When rhombohedral In2Ta3S6 (space group R32) is calculated with r2SCAN, the unscreened plasma energy of free electrons is 2.15 eV, the least unscreened plasma energy over polarisations is 0.54 eV, the lowest plasmon is 19.95 eV, the sunlight absorbed by an opaque piece is 66 %, the daylight through a 10 nm film is 51 % and the width of hyperbolic range is 0.36 eV.

We ran r2SCAN on tetragonal Ca2Pt4Si3As (space group P-4m2) and found that its unscreened plasma energy of free electrons is 4.64 eV, its least unscreened plasma energy over polarisations is 2.25 eV, its lowest plasmon is 17.90 eV, its plasmonic quality −ε1/ε2 at 633 nm is 0.64, its sunlight absorbed by an opaque piece is 36 % and its daylight through a 10 nm film is 36 %.